First-principles data

* GaSb in Pa-3, (001) surface, 3.8 Å film: DFT-PBE mean distance to the closest neighbouring atom 2.645 Å, distance between the top and bottom atomic planes of the slab 2.542 Å, shortest interatomic distance 2.645 Å
* SnGeSb4Te8 in Cm: MACE-MPA-0+D3(BJ) (machine-learned potential) B0 41 GPa
* Mn2SbPSe6 in R3: rVV10 density of states N(E) averaged over approximately EF ± 0.2 eV 0.368 states/eV per atom, near-EF spin polarization 84.74 %, maximum atom-resolved spin moment 3.758 μB
* monoclinic ordered Zr0.5Ti0.5PCl in Pm, #6, two-dimensional crystal, 2 layers: r2SCAN+rVV10 (remark: doubtful) electron affinity χ 5.37 eV